When Pd at the Σ5 (001) twist boundary in body-centred cubic Mo (Mo substitutional site, 1.7 Å off the boundary plane, 1 solute/0.99 nm²) is calculated with DFT (r2SCAN) (remark: this method missed its lab check), the solute segregation energy, referenced to a substitutional site in bulk Mo (negative values favour segregation) is -1.06 eV.